Calculated properties

We ran r²SCAN+rVV10 on a single Pt adatom on monolayer 1T-PtSe2 and found that its distance to the nearest Se atom (at its lowest site) is 2.46 Å, its height above the clean surface's outermost atom (at its lowest site) is 1.30 Å, its Bader charge (at its lowest site) is -0.05 e and its magnitude of its Hirshfeld spin moment (at its lowest site) is 0.00 μB.